Computed values

crystal; space group; case; observed; method; RI at 589 nm (incl. excitons)
orthorhombic Zn2PN3; Cmc21, no. 36; +2% biaxial strain in the (001) plane; -; HSE06+BSE; 2.284
orthorhombic lead titanate; Amm2, no. 38; -; PbTiO3 (tetragonal, P4mm): refractive index 2.75 (at 589 nm); HSE06+BSE; 2.768
Sr3HfSnO7; I4mm; -; -; G0W0+BSE; 2.030
cubic Ag3TlHfS4; P-43m, no. 215; -; -; HSE06+BSE; 2.578